Calculated properties

(0001)-oriented beta-Si3N4 with surface concentrations of 6.0 NH2/nm2 and 6.0 NH/nm2, reaction B-N-H* + Ti(NMe2)4 → B-N-Ti(NMe2)3* + HNMe2 (next cycle's ligand exchange; following N-H* + BCl3 → N-BCl2* + HCl and then N-BCl2* + NH3 → N-BCl(NH2)* + HCl and then N-BCl(NH2)* + NH3 → N-B(NH2)2* + HCl; the grafted B is bonded to one NH of the surface), lateral cell size 1.50 nm²; HSE06-D3(BJ)//r²SCAN+rVV10; calculated thin-slab band gap including surface states before the reaction: 4.17 eV; E_HOMO (slab, vs. vacuum, before reaction): -4.92 eV; pre-reaction slab LUMO (vs. vacuum): -0.75 eV; calculated band gap of the thin slab after the reaction step (surface states included, any gas-phase product removed): 4.05 eV; highest occupied level of the slab relative to the vacuum level after the reaction and removal of any gaseous product: -4.93 eV; lowest unoccupied eigenvalue of the final-state slab (E_vac = 0, any gas-phase product removed): -0.88 eV
Cl/Si(100)-(2×1) with Cl-Si-Si-Cl dimers, etch step (*Ge)2(*GeCl)SiCl + Cl2(g) → (*Ge)(*GeCl)SiCl2 + *GeCl (Cl2 breaking the Si-Ge back bond; Ge in place of three of the site's Si neighbours), 1.18 nm² slab model; HSE06-D3(BJ)//r²SCAN+rVV10 (remark: its k-points omit Γ, so the gap may be too wide); calculated band gap of the thin slab before the reaction step, including surface states: 1.95 eV; HOMO level of the slab before the etch step (E_vac = 0): -6.55 eV; E_LUMO (slab, before reaction, vs. vacuum): -4.60 eV; calculated band gap E_g of the thin slab after reaction (surface states included, any gas-phase product removed): 2.03 eV; highest occupied energy level of the slab relative to vacuum after the reaction step and removal of any gaseous product: -6.59 eV; lowest unoccupied orbital energy ε_LUMO of the slab relative to E_vac (post-step, any volatile product removed): -4.56 eV
α-cristobalite SiO2(101) at a hydroxyl coverage of 4.9 nm⁻² (one OH per silanol Si), reaction O-SiH(NMe2)2* + H2O → O-Si(NMe2)2(OH)* + H2 (co-reactant's ligand exchange; following O-H* + SiH(NMe2)3 → O-SiH(NMe2)2* + HNMe2; the grafted Si is bonded to one O of the surface), lateral cell size 1.63 nm²; HSE06-D3(BJ)//r²SCAN+rVV10; calculated thin-slab band gap including surface states before the reaction: 5.27 eV; E_HOMO (slab, vs. vacuum, before reaction): -6.13 eV; pre-reaction slab LUMO (vs. vacuum): -0.86 eV; calculated HOMO–LUMO gap of the thin slab at the TS (including surface states): 4.76 eV; calculated band gap of the thin slab after the reaction step (surface states included, any gas-phase product removed): 5.20 eV; highest occupied level of the slab relative to the vacuum level after the reaction and removal of any gaseous product: -6.09 eV
In2O3(111) (bixbyite, hydroxylated, 3.4 bridging OH per nm²), reaction O-H* + SiH2Cl2 → O-SiH2Cl* + HCl (first ligand exchange), lateral cell size 1.78 nm²; r²SCAN+rVV10 (remark: the saddle covers only part of the step); calculated HOMO–LUMO gap of the thin slab at the TS (including surface states): 1.68 eV
Ge(111), with one H on each top Ge atom, etch step (*Ge)SiF3 + H2O(g) → *GeH + SiF3(OH)(g) (H2O breaking the last Si-Ge back bond), 1.25 nm² cell; r²SCAN+rVV10 (remark: its k-points omit Γ, so the gap may be too wide); calculated band gap of the thin slab before the reaction step, including surface states: 1.49 eV; calculated HOMO–LUMO gap of the thin slab at the transition state, including surface states: 1.46 eV; calculated band gap E_g of the thin slab after reaction (surface states included, any gas-phase product removed): 1.49 eV
otherwise clean InP(001)-2×4 with mixed dimers, reaction AsH2C(CH3)3(g) + Cl* → AsHC(CH3)3* + HCl(g) (exchange with a surface group; the molecule's H atom bonds to the surface group's Cl atom, and the rest of the molecule stays on the surface) at a surface In atom, hydrogen attached to an adjacent phosphorus atom, in-plane cell area 2.77 nm²; HSE06-D3(BJ)//r²SCAN+rVV10 (remark: its k-points omit Γ, so the gap may be too wide); calculated thin-slab band gap including surface states before the reaction: 1.65 eV; E_HOMO (slab, vs. vacuum, before reaction): -5.16 eV; pre-reaction slab LUMO (vs. vacuum): -3.51 eV; calculated HOMO–LUMO gap of the thin slab at the TS (including surface states): 1.27 eV; calculated band gap of the thin slab after the reaction step (surface states included, any gas-phase product removed): 1.19 eV; highest occupied level of the slab relative to the vacuum level after the reaction and removal of any gaseous product: -3.93 eV
H:Si(001)-2×1, reaction GeCl4(g) + H* → GeCl3* + HCl(g) (exchange with a surface group; the two bonds swap partners) at a surface Ge atom next to Si, lateral cell size 2.36 nm²; HSE06-D3(BJ)//r²SCAN+rVV10 (remark: its k-points omit Γ, so the gap may be too wide); calculated thin-slab band gap including surface states before the reaction: 2.42 eV; E_HOMO (slab, vs. vacuum, before reaction): -5.61 eV; pre-reaction slab LUMO (vs. vacuum): -3.20 eV; calculated band gap of the thin slab after the reaction step (surface states included, any gas-phase product removed): 2.41 eV; highest occupied level of the slab relative to the vacuum level after the reaction and removal of any gaseous product: -5.95 eV; lowest unoccupied eigenvalue of the final-state slab (E_vac = 0, any gas-phase product removed): -3.55 eV
bare HfO2(-111) (monoclinic), reaction SiH3* → SiH2* + H* (further dissociation; following SiH3(NiPr2) → SiH3* + NiPr2*; the grafted Si is bonded to one O of the surface), lateral cell size 1.31 nm²; HSE06-D3(BJ)//r²SCAN+rVV10; calculated thin-slab band gap including surface states before the reaction: 3.64 eV; E_HOMO (slab, vs. vacuum, before reaction): -5.26 eV; pre-reaction slab LUMO (vs. vacuum): -1.62 eV; calculated HOMO–LUMO gap of the thin slab at the TS (including surface states): 3.61 eV; calculated band gap of the thin slab with adsorbed products (surface states included): 3.47 eV
hydroxylated α-Al2O3(0001) with 15.3 bridging OH per nm², reaction O-H* + SiBr4 → O-SiBr3* + HBr (first ligand exchange), lateral cell size 1.37 nm²; HSE06-D3(BJ)//r²SCAN+rVV10; calculated thin-slab band gap including surface states before the reaction: 5.65 eV; E_HOMO (slab, vs. vacuum, before reaction): -6.32 eV; pre-reaction slab LUMO (vs. vacuum): -0.67 eV; calculated band gap of the thin slab after the reaction step (surface states included, any gas-phase product removed): 5.28 eV; highest occupied level of the slab relative to the vacuum level after the reaction and removal of any gaseous product: -6.92 eV; lowest unoccupied eigenvalue of the final-state slab (E_vac = 0, any gas-phase product removed): -1.64 eV